- Fe3Ti2As2 (No. 160): r2SCAN meta-GGA electron eff. mass (ab plane) 9.9 m₀, effective mass of electrons along the crystallographic c axis 6.1 m₀